| Crystal | System | Theory | Remark | Result |
|---|---|---|---|---|
| amorphous In-Ga-Zn oxide (In:Ga:Zn = 1:1:4) | Zn atom (bonded to 4 O; to 5 O without the defect; 3.95 Å from the defect) at an O vacancy holding two H (charge 0; as two H on metals; the missing O was bonded to 2 Ga and 1 Zn; nearest metals Zn at 1.9 Å, Ga at 1.9 Å, Ga at 2.1 Å, Ga at 3.0 Å and Ga at 3.1 Å) | LAK on r2SCAN geometries | such values missed their lab check; a learned potential made the glass; includes a lasting rearrangement of the glass | ⁶⁷Zn quadrupolar coupling constant C_Q -29.1 MHz |
| (0001) LaF3 | reaction La* + 3 F* + 2 THF(g) → La vacancy + LaF3(THF)2(g) at a top La atom (originally bonded to 9 F), 1.33 nm² cell | rev-vdW-DF2//r2SCAN+rVV10 | not checked against measurements | overall reaction energy per removed atom 3.56 eV |
| amorphous In-Ga-Zn-O (In:Ga:Zn = 3:1:1) | Zn atom (neighbours O at 2.00, 2.03 and 2.04 Å; H at 1.70 Å; nearest metal Zn at 3.08 Å; 1.7 Å from the defect) at an O vacancy holding two H (charge 0; as two H on metals; the missing O was bonded to 1 In and 3 Zn; nearest metals Zn at 1.9 Å, Zn at 2.1 Å, In at 2.1 Å, Zn at 2.8 Å and Zn at 3.3 Å) | r2SCAN | such values missed their lab check; a learned potential made the glass | ⁶⁷Zn quadrupolar coupling constant C_Q -14.4 MHz; asymmetry parameter of the nuclear quadrupole interaction 0.52 |
| the reaction SiH3Cl* → SiH2Cl* + H* on Si-terminated CoSi2(111) precovered with 16.1 Si per nm² | 1.12 nm² cell | optB88-vdW//rev-vdW-DF2 | the same calculation in rev-vdW-DF2 missed its lab check on clean surfaces' barriers; DFT didn't follow the whole path; the clean surface's value is doubtful; it binds differently on the clean surface | ΔΔE_TS (covered − clean, each vs. gas phase) 0.30 eV |
| gaseous TiH3Cl⁺ | doublet, rearranged, cation of: chlorotrihydridotitanium | ωB97X-D3(BJ) | - | highest Hirshfeld atomic spin density on any H atom 0.02; unpaired spin population on chlorine from Hirshfeld analysis -0.02 |
| reaction Mo((CH3)3CN)2(N(CH3)2)* → Mo((CH3)3CN)2* + N(CH3)2* on Mo/N-terminated β-Mo2N(001) | - | harmonic transition-state theory on RPBE//rev-vdW-DF2 | the program warned about an electronic state | log10(kf/s⁻¹) at 200 °C 7.9; log10(kf/s⁻¹) at 300 °C 8.9; log10(kf/s⁻¹) at 400 °C 9.6; log10 of the backward rate constant in site⁻¹ s⁻¹ at 300 °C and unit coverages 5.1 |
| one extra La atom in 7% F fluorosilicate glass (SiOF) | charge +1, Fermi level at mid-gap, mean over cells' lowest sites | r2SCAN | not checked against measurements; the glass is a bond-switching model | dissolution energy relative to bulk La -1.52 eV; solution energy referenced to the isolated La atom -5.45 eV |
| clean TiN(100) slab | Mo atom (bonded to 6 F, and to N of the surface) of intact adsorbed MoF6, coverage 0.86 per nm² | r2SCAN ΔSCF on r2SCAN+rVV10 geometries | not checked against measurements; less sure for a transition metal in a compound | molybdenum 3d5/2 core-electron binding energy shift (ΔCEBE) from Mo bonded to 6 F in gaseous MoF6, after addition of the work function of the surface without adsorbate -10.85 eV; initial-state Mo 3d5/2 binding energy shift (vs. Mo bound to 6 F in gaseous MoF6, work function of the adsorbate-free surface added) -6.39 eV; screening contribution to the Mo 3d5/2 binding energy shift with respect to Mo bound to 6 F in gaseous MoF6, with the work function of the adsorbate-free surface added -4.46 eV |